Simulation summary

We ran r²SCAN ΔSCF on r²SCAN+rVV10 geometries on a Cl atom (bonded to Zr of the surface; accepting an H bond from O) of reacted SiMe3Cl (split into C3H9Si (on O) and Cl (on Zr)) on hydroxylated (001) surface of monoclinic ZrO2 with 7.5 bridging OH groups per nm² (surface coverage 0.93 nm⁻²) (remark: not checked against measurements; other products may be lower) and found that its Cl 2p3/2 core-electron binding energy (CEBE) shift referenced to Cl attached to Si in an isolated Si(CH3)3Cl molecule is -2.69 eV, its initial-state part of the Cl 2p3/2 shift (relative to Cl bonded to Si in gaseous SiMe3Cl) is -1.10 eV and its final-state (screening) part of the Cl 2p3/2 shift (relative to Cl bonded to Si in gaseous SiMe3Cl) is -1.59 eV.
We ran hybrid DFT (HSE06) on In-for-Si substitution near the interface of a-SiO2 capping a-InGaZnO4 (model 2) (3.0 Å into the amorphous SiO2 from interface 1, at a site bonded to 4 O, Fermi level at the VBM of amorphous InGaZnO4, against tetragonal In and Si) (remark: one site in one model; a hybrid's energy for a metal is a doubtful reference; not checked against measurements) and found that its defect formation energy in charge state +1 is 6.62 eV, its defect formation energy in charge state 0 is 7.62 eV and its defect formation energy in charge state -1 is 8.48 eV.
When Sc on the Ga site adjacent to a native N interstitial in α-gallium nitride (total spin moment of 2 μB in the +1 charge state and 1 μB in the 0 charge state) is calculated with DD-r²SCAN (remark: from an extrapolated curve; such barriers missed their lab check, and real ones can be far lower), the electron capture barrier Eb (classical, CCD, initial charge state q = +1) is 0.09 eV.
When [Ge(OH)6]²⁻ + C6H6O3 ⇌ [Ge(C6H5O3)(OH)5]²⁻ + H2O in water (ligand, in any protonation state: maltolate) is calculated with ωB97M-V/C-PCM//B3LYP-D4 with no outer waters (remark: not checked against measurements, and ωB97M-V/SMD's mean absolute error on binding constants is 9.3 log units), the log10(Keq) at T = 25 °C is 1.9.
When Co_5/m-HfO2(-111) with 2.3 terminal OH/nm² and 2.3 bridging OH/nm² (lowest-lying isomer found, unreacted with the support) is calculated with rev-vdW-DF2 (remark: the same calculation in r2SCAN+rVV10 missed its lab check), the energy gain per atom on clustering of isolated adatoms (positive if clustering is favourable) is 0.84 eV, the energy cost of splitting off one atom as an isolated adatom is 1.19 eV, the excess energy per atom relative to the bulk metal is 1.92 eV and the E_bind per atom, free-atom reference (positive = stable) is 3.25 eV.
When an O atom (bonded to 4 Zn; 2.90 Å from the defect) at an O vacancy holding one H (charge -1; as H on metal; the missing O was bonded to 1 In, 1 Ga and 2 Zn; nearest metals In at 2.0 Å, Zn at 2.0 Å, Zn at 2.1 Å, Ga at 2.2 Å and Zn at 3.4 Å) in amorphous In-Ga-Zn-O (In:Ga:Zn = 1:1:2) is calculated with LAK on r²SCAN geometries (remark: such values missed their lab check; a learned potential made the glass; metals trap two of the electrons, and in HSE06 such forms are almost never as stable as charge +1), the oxygen-17 quadrupolar coupling C_Q is 2.53 MHz.
We ran DFT (r2SCAN) on the Σ = 5 (310) symmetric tilt boundary about [001] in fcc copper decorated with substitutional fluorine (0 K tensile test normal to the GB at fixed cross section, one F solute per 0.20 nm² of GB, bicrystal model with 40 sites, 3.6 Å smallest width and 12 Å GB spacing, elongation relative to the clean bicrystal, tension positive) (remark: not fully relaxed) and found that its normal stress at 12.75% strain is 8.2 GPa, its normal stress at 13.5% strain is 8.8 GPa, its normal stress at 15% strain is 9.0 GPa, its normal stress at 18% strain is 8.6 GPa and its normal stress at 21% strain is 9.1 GPa.
When the band of the bend of OH bonded to three La (the highest in wavenumber of 3 such; one mode per cell) at the reacting site before the step O-H* + MoO2Cl2 → O-MoO2Cl* + HCl on hydroxylated hexagonal La2O3(0001) at a coverage of 10.0 OH per nm² (1.2 nm² surface cell) is calculated with rev-vdW-DF2 (remark: not checked against measurements; one of several forms of this termination), the infrared intensity per cell for polarization perpendicular to the surface is 1.2 km/mol.
When a Cl atom (bonded to P, and to Rh of the surface) of intact adsorbed PCl3 on bare Rh(111) slab (surface coverage 1.01 nm⁻²) is calculated with PBEsol ΔSCF on r²SCAN+rVV10 geometries (remark: its lab check passed, but had no case like this; at best metastable, as a reacted form is lower), the BE(Cl 2p3/2) relative to the Fermi edge with single-line experimental calibration is 199.11 eV.
When the gas-phase ion-pair formation e⁻ + HfEt(NMe2) → HfEt⁻ + NMe2⁺ (rearranged) + e⁻ is calculated with r²SCAN-D4//ωB97X-D3(BJ) (remark: not checked against measurements; the spin-orbit correction may lower a closed shell slightly too much), the reaction threshold energy from thermochemistry at 0 K is 9.60 eV.
When SiH2CH2CHCH2* dissociation to SiHCH2CHCH2* and H* on NiSi(010) with mixed Ni/Si termination (indexed with b < a < c) is calculated with r²SCAN+rVV10//rev-vdW-DF2 (remark: not checked against measurements), the ΔrE for separately adsorbed species is -0.28 eV.
When surface RhCl(CO)2 splitting into RhCl(CO) and CO, all adsorbed, on Al/Rh-terminated RhAl(110) precovered with 5.9 CH3 per nm² (supercell area of 1.01 nm²) is calculated with harmonic transition-state theory on r²SCAN+rVV10//rev-vdW-DF2 (remark: the same calculation in rev-vdW-DF2 missed its lab check on clean surfaces' barriers; any barrier to entering the layer is left out; may be too fast, as any rise to the separated fragments isn't counted), the log10(reaction probability per collision from the gas) at 300 °C, site blocking by the layer ignored is 0.0.
When the band of the Si-O stretch of O bonded to Hf and Si (the lower in wavenumber of 2 such; one mode per cell) at the reacting site after the step O-H* + O-Hf(C5H5)(NMe2)2* → (O)2Hf(C5H5)(NMe2)* + HNMe2 (earlier: HfCp(NMe2)3 binds at O-H and loses NMe2 as HNMe2) on amorphous SiO2 surface model (OH coverage = 4.1 nm⁻²) (1.5 nm² surface cell) is calculated with r²SCAN+rVV10 (remark: one small patch, and a learned potential made the glass; the product may have lower forms), the band composition (share of the assigned motion) is 59 %.
We ran G0W0@ωB97X-D3(BJ)//ωB97X-D3(BJ) on gaseous SiO(OH)2 (name: dihydroxooxosilicon) and found that its ionisation energy of occupied level 7, counted from the highest, degenerate levels grouped is 15.9 eV and its ionisation energy of occupied level 8, counted from the highest, degenerate levels grouped is 18.4 eV.
We ran HSE06 ΔSCF on r²SCAN+rVV10 geometries on a surface C atom (bonded to 3 H, and to F of the adsorbate; 2.5 Å above the adsorbate-free surface's top heavy atom) beside reacted ClF3 (split into ClF (with no bond to the surface), CH3F (with CH3 from the slab, with no bond to the surface) and F (on Si)) on Si(111), with one CH3 on each top Si atom (coverage 0.87 per nm²) (remark: other products may be lower) and found that its C 1s BE (vs. E_vac of the adsorbate-free surface, one-point calibration to experiment) is 291.96 eV.
We ran r²SCAN+rVV10 on Sc:HfO2 in the antipolar Pbca phase, 6.25 cation% Sc, with compensating V_O on 1.56% of O sites (lattice-matched to the polar phase's (111) plane under -2% biaxial strain, own minimum-energy orientation, cation disorder from a single Hf30Sc2O63 SQS) and found that its effective coordination number of scandium is 6.3, its mean Sc bond length is 2.123 Å, its effective coordination number of hafnium is 6.8, its mean Hf bond length is 2.118 Å, its effective coordination number of oxygen is 3.4 and its mean O bond length is 2.117 Å.
We ran r²SCAN with half a core hole on an O atom (of a hydroxyl; neighbours In at 2.20 Å (which has 5 O), Zn at 2.27 Å (4 O), In at 2.49 Å (6 O); H at 0.977 Å; 0.98 Å from the defect) at interstitial H (charge +1; as a hydroxyl; nearest metals Zn at 2.6 Å, In at 2.6 Å, In at 2.6 Å, Zn at 3.0 Å and Ga at 3.0 Å) in amorphous In-Ga-Zn-O (In:Ga:Zn = 2:1:1) (spectral broadening 1 eV, measured ZnO peak used as the energy calibration standard) (remark: not checked against measurements; a learned potential made the glass) and found that its oxygen K-shell absorption cross-section σ at the spectrum's only peak is 1.35 Mb.
We ran ωB97M-V/SMD//B3LYP-D4 on the aqueous cleavage of the Zn-O bond of Zn(OH)(H2O)2-OGa(OH)2(H2O) (a cluster model of an oxide of In, Ga, Zn or Sn, such as IGZO or ITO) by oxalic acid (3 further explicit waters, etchant at 1 mol/L, a path on which the metal first binds the new group) (remark: this method missed its lab check; the metal has fewer neighbors than in many solids, so may react far more easily than its film; the metal may hold too few waters; ωB97M-V's barriers on metals are below measured ones; forms with a further bridge, which can be much lower, were left out) and found that its Gibbs free energy of activation ΔG‡ at 25 °C for the greatest climb from the reactants or any previously reached minimum is 30.9 kJ/mol and its log10 of the per-bond transition state theory rate in s⁻¹ at 25 °C in 1 M etchant is 7.4.
We ran DFT (r2SCAN) on I in an interstitial position in Pd (palladium) (Fm-3m) (competing low-energy geometry, I–Pd coordination number 7, d(I–nearest ideal Pd site) = 1.79 Å) (remark: run without spin, though r2SCAN would give the crystal moments) and found that its shortest I-Pd interatomic distance is 2.37 Å.
We ran DFT (r2SCAN) on an extra Ir atom in amorphous AlN (charge 0, mean over cells) (remark: a learned potential made the glass) and found that its Q_Bader(Ir) at the saddle point of the migration path is -0.81 e, its M_tot (migration transition state) is 1 μB, its d_min(Ir–X), X = any atom, migration saddle point is 2.01 Å and its saddle-point strain energy of the amorphous network during migration is 3.80 eV.
We ran HSE06 at r²SCAN's lattice on N on the As site adjacent to Si on the Ga site in zinc blende gallium arsenide (F-43m) (charge -1, Cs symmetry, local vibrational mode: the 2nd highest of 5) and found that its harmonic frequency calculated in the 64-atom host supercell with one k-point is 560 cm^-1.
We ran DFT (r2SCAN) on C on the Al site adjacent to Zn on the Al site in alpha-alumina (charge +1, C1 symmetry, local vibrational mode: the highest of 3, mainly a stretch of O-C) (remark: its lab check passed, but had no case like this) and found that its change in harmonic wavenumber when the defect's carbon-12 atom is replaced by carbon-13 is -41.9 cm^-1 and its harmonic wavenumber shift Δν for ¹⁸O-for-¹⁶O substitution at one oxygen atom 1.28 Å from the defect's carbon is -14.3 cm^-1.
We ran DFT (r2SCAN) on an In atom (with a share of the trapped electrons; neighbours O at 2.07, 2.40, 2.41 and 2.46 Å; nearest metal In at 3.00 Å; 1.59 Å from the defect) at an O vacancy (charge 0; the missing O was bonded to 3 In and 1 Zn; nearest metals In at 1.6 Å, In at 2.1 Å, In at 2.4 Å, Zn at 2.7 Å and In at 3.7 Å) in non-crystalline In-Zn oxide of metal composition In:Zn = 2:1 (remark: a learned potential made the glass; it may ionize in a larger cell) and found that its change in atomic-sphere s occupancy Δns (same atom, with the defect minus without) is 0.22.
When Ir_i diffusion in Zr (zirconium) (P63/mmc) is calculated with PBEsol on r²SCAN geometries (remark: the same calculation in r2SCAN missed its lab check; a lower path may be missing), the maximum saddle-point energy along the path, referenced to the guest atom on a substitutional site is 1.21 eV.
When Si on the Hf site adjacent to a vacancy on the O sublattice in ordered Hf0.5Zr0.5O2 (Pc) (at an O site coordinated by 2 Hf and 1 Zr (mean distance 2.11 Å), magnetic moment 0 μB in charge state +2 and 1 μB in charge state +1) is calculated with hybrid DFT (HSE06) (remark: one charge is never the lowest (negative U); such barriers missed their lab check, and real ones can be far lower), the Marcus barrier height for electron trapping at the defect with charge +2 is 0.01 eV.
When WF6 on clean, adsorbate-free zinc-blende ZnS(110) (not dissociated, surface concentration 0.82E14 cm-2) is calculated with ωB97M-V//r²SCAN+rVV10 (remark: the same calculation in r2SCAN+rVV10 missed its lab check), the ΔE_ads (negative means binding) is -0.41 eV.
When Sc on Si's site next to Sc on Si's site in 4H-SiC (P63mc) (on the quasi-cubic site of Si and the quasi-cubic site of Si, net spin 1 μB at charge -1 and 0 μB at charge -2) is calculated with HISS (remark: the pair isn't bound at some charges; such values missed their lab check), the photoluminescence linewidth at 0 K for recombination of a conduction-band electron with the defect in charge state -1 is 0.42 eV and the 0 K emission peak width (FWHM) for capture of a VBM hole by the -2 charge state is 0.40 eV.
We ran RPBE//rev-vdW-DF2 on H2 adsorbed on O-precovered Mo(321) with 10.8 O atoms per nm² (supercell area of 1.11 nm²) (remark: the same calculation in rev-vdW-DF2 missed its lab check on clean surfaces) and found that its binding energy to the surface (negative if bound) is -0.15 eV.
We ran DD-RSH-CAM on Au on the Ge site in ordered GeSe0.75S0.25 (P-1) (ordered alloy, host site 2i (neighbors: 1 × S, 2 × Se, ⟨d⟩ = 2.53 Å)) (remark: a further charge may be stable; this method missed its lab check) and found that its highest thermodynamically stable charge state is 0.00 e.
When Ga on the Al site adjacent to Ti on the Al site in w-aluminum nitride (charge 0, spin 1/2, about C1 symmetry, nucleus: Al with 4 N at 1.88 to 1.90 Å, 3.0 Å from the atom with the most spin) is calculated with DD-PBE0 on HSE06 geometries (remark: the sign means little, as η is near 1), the ²⁷Al CQ is -2.07 MHz.
When Si(OSiH3)2(SiH3)-H + NH2O⁻ (Si-H cleavage in water, Si native oxide cluster model) (extra explicit waters: 3, etchant: 1 M, mechanism: associative) is calculated with ωB97M-V/SMD//B3LYP-D4 (remark: this method missed its lab check; no saddle was found, so a constrained structure stands in for it), the ΔG of TS1 for Si-O bond formation at 25 °C with respect to the separate reactants is 28.1 kJ/mol.
We ran DD-r²SCAN on P on the Si site adjacent to Y on the Hf site in hafnon (hafnium silicate) (energetically preferred configuration in each charge state) (remark: its two charges lie on unlike sites or axes; not checked against measurements) and found that its ε(0/2-) − Ev is 6.94 eV, its pressure coefficient of ε(0/-2) − EV is 23 meV/GPa and its pressure coefficient of the energy separation from the (0/-2) level up to the CBM is 1 meV/GPa.